Calculated properties

Q: What does B3LYP-D4/C-PCM with 12 explicit outer waters give for aqueous [Co(C10H8N2)(H2O)4]²⁺ (octahedral, quartet, ligand bound by 2 ring N; ligand, in any protonation state: 2,2′-bipyridine)?
A: The mean cobalt–ring nitrogen bond length is 2.120 angstrom, the mean Co–O(water) bond distance is 2.143 angstrom, the number of H-bonds donated by the solute to the outer waters is 8 and the number of hydrogen bonds donated to the solute by outer-shell water molecules is 2.